formula	symmetry	case	theory	remark	result
ZnO (space group P6_3mc) doped with 5.9×10²⁰ cm⁻³ of As replacing 1.39% of the Zn atoms	-	periodic array of neutral dopants, at the undoped r2SCAN lattice, site symmetry m, no spin-orbit coupling	r2SCAN	not checked against measurements; another form is close in energy, and other methods may prefer it	band velocity at EF normalised to the undoped value after correction for band folding by the dopant array 0.94; fraction of spectral weight remaining in the unfolded band at the Fermi surface (FS) 93 %; contribution of arsenic orbitals to the band on the Fermi surface (FS) 1.4 %; band weight on replaced host atom (undoped, at FS) 0.6 %
clean GaAs (110) facet	-	reaction Ga(CH3)3(g) → Ga(CH3)2* + CH3* (dissociative adsorption; Ga(CH3)2 goes to the Sb atom and CH3 to the Ga atom) at two bonded surface atoms (bare Ga and bare Sb), 1.35 nm² cell	RPBE//r2SCAN+rVV10	r2SCAN+rVV10 missed its lab check on barriers	activation barrier from the adsorbed state 0.21 eV; energy of the transition state above the separated reactants 0.50 eV; reverse reaction barrier 0.42 eV; energetic span of the reaction path (largest rise from any state to a later one) 0.50 eV
diamond (Fd-3m) with Sb on 3.12% of the C sites (5.5×10²¹ cm⁻³)	-	periodic array of neutral dopants, at the undoped r2SCAN lattice, no spin-orbit coupling	HSE06 on r2SCAN geometries	this method missed its lab check	electron effective mass from the plasma frequency 0.504 m0; ħω_p 3.89 eV
hexagonal niobium diboride	P6/mmm	Mo_i	RPBE on r2SCAN geometries	not checked against measurements; it pushes an atom of B off its site	E_sol(Mo) vs. bulk Mo 9.31 eV
MgZnO2	Pmc21	interstitial Ru, an ordered alloy	r2SCAN with HSE06 band edges	a lower state may be missing; less sure for a partly filled d or f shell; an unsure finite-size correction; the host's gap may be too narrow	(4+/3+) thermodynamic transition level above the valence band edge 0.47 eV; (4+/3+) thermodynamic transition level below the conduction band edge 3.40 eV; (3+/2+) thermodynamic transition level above the valence band edge 1.17 eV; (3+/2+) thermodynamic transition level below the conduction band edge 2.70 eV
N2H4 adsorbed on the clean Ti(0001) surface	-	coverage 0.84 per nm², intact	r2SCAN+rVV10	the slab's magnetism is unchecked; the slab's magnetism is probably much exaggerated; at best metastable, as a reacted form is lower in r2SCAN+rVV10	shortest bond from adsorbate N to surface Ti 2.30 Å; largest Δd(N-N) on adsorption 0.018 Å; largest Δd(N-H) on adsorption 0.011 Å
elementary step CH3CHCH3* → CH3CHCH2* + H* at the Si/Ti-terminated (0001) surface of Ti5Si3	-	-	optB88-vdW//rev-vdW-DF2	not checked against measurements; the program warned about an electronic state	surface reaction energy ΔE, each adsorbate in its own cell -0.83 eV
interstitial H in amorphous In-Mg oxide (In:Mg = 5:1)	-	mean over samples, Fermi level at the conduction band minimum, against ½H2	DD-PBE0	a learned potential made the glass; the activation energy is too high, to judge by measurements on In-Ga-Zn oxides	sum of the lowest formation energy and the long-range migration barrier, charge +1 0.17 eV
BN	F-43m	Ag migration by the interstitial mechanism, path: the lowest for long-range travel, charge +1	PBEsol	not checked against measurements	lowest principal value of the migration dipole tensor, P_saddle − ⟨P_ground⟩ with the ground state averaged over its orientations (positive when it dilates the lattice) -22.4 eV; intermediate principal value of the saddle-point elastic dipole tensor relative to the orientation-averaged ground state (positive = expansive) 7.3 eV; max. principal value of the migration dipole tensor, transition state minus orientational average of the ground state (> 0 for expansion) 36.3 eV
N-adatom-decorated InN(0001)-(2×2) covered with H apart from the reacting site	-	reaction C2H5* + H* → C2H6(g) (recombinative desorption) at an adatom and the nearest rest atom (N-C2H5 and In-H), 1.30 nm² cell	HSE06-D3(BJ)//r2SCAN+rVV10	not checked against measurements	ΔEr to the adsorbed product state, prior to desorption 1.59 eV
reaction Ti(N(CH3)2)4* + H* → Ti(N(CH3)2)3* + HN(CH3)2* on Si/Ti-terminated C54-TiSi2(131) (axes a < b < c)	-	-	harmonic transition-state theory on rev-vdW-DF2	this method missed its lab check on barriers; only an estimate, as no saddle converged	200 °C forward rate constant per site at unit coverages, log10(k/s⁻¹) 6.1; 300 °C forward rate constant per site at unit coverages, log10(k/s⁻¹) 7.7; 400 °C forward rate constant per site at unit coverages, log10(k/s⁻¹) 8.8; log10 of the site-normalized backward rate constant in s⁻¹ at unit coverages, 300 °C -9.8
amorphous indium-zinc oxide (1:1 In:Zn)	-	Zn atom (bonded to 4 O; 3.32 Å from the defect) at interstitial H (charge -1; as H on metal; nearest metals Zn at 1.7 Å, In at 1.9 Å, Zn at 2.9 Å, Zn at 3.3 Å and Zn at 3.4 Å)	LAK on r2SCAN geometries	such values missed their lab check; a learned potential made the glass; usually not the lowest form at this charge; includes a lasting rearrangement of the glass	C_Q(⁶⁷Zn) -18.0 MHz
aqueous oxidation of the Ge-Si bond in GeH2(OH)-SiH3, a cluster model of SiGe, by peracetic acid with HF	-	3 further explicit waters, etchant at 1 mol/L, its parts already together, multistep oxidation	PBE0-D3(BJ)/SMD//B3LYP-D4	this method missed its lab check	ΔG of the reactant complex vs. separated reactants (25 °C) 11.8 kJ/mol; Gibbs free energy of the first transition state (Si-O bond formation) relative to the separated reactants at 25 °C 86.3 kJ/mol; Gibbs energy change on forming the intermediate (bond not yet broken) from the isolated reactants at 25 °C 56.6 kJ/mol; Gibbs energy of the second transition state relative to the separated reactants (Ge-O forms, Ge-Si breaks, O-O breaks and 3 H transfers, 25 °C) 70.1 kJ/mol; ΔG of the product complex vs. separated reactants (25 °C) -422.6 kJ/mol
gas-phase protolysis Rh(CH2CHCHCH2)Cp + CH3C(O)OH → Rh(CH2CHCHCH2)(CH3C(O)O) + CpH	-	-	CCSD(T)//ωB97X-D3(BJ)	the same calculation in ωB97M-V missed its lab check on transition metals' reaction enthalpies	enthalpy change of the reaction at 298 K 101.6 kJ/mol
amorphous Ga-Zn oxide (Ga:Zn = 5:1)	-	O atom (neighbours Ga at 1.85 Å (which has 4 O), Ga at 1.86 Å (5 O), Zn at 2.01 Å (5 O)), defect-free, quenched sample 1, rearranged to a lower form, 1 eV broadening, energy scale calibrated to ZnO's measured peak	r2SCAN with a full core hole	not checked against measurements; a learned potential made the glass	X-ray absorption cross-section σ at O K-edge peak 1 of 4 1.20 Mb; absolute height of the 2nd of 4 peaks in the oxygen K-edge absorption spectrum 0.80 Mb; maximum cross-section of the 3rd of 4 peaks in the O K-edge absorption spectrum 1.08 Mb; O K-edge XAS peak cross-section (peak 4 of 4) 0.41 Mb
CuCl(110)	-	reaction Cu* + Cl* + Hacac(g) → Cu vacancy + Cu(acac)(g) + HCl(g) at a top Cu atom (originally bonded to 3 Cl), 1.60 nm² cell	ωB97M-V//r2SCAN+rVV10	r2SCAN+rVV10 missed its lab check on which materials etch; the whole slab distorted, so it may not be the real surface	ΔE_rxn per atom removed (overall reaction) 2.99 eV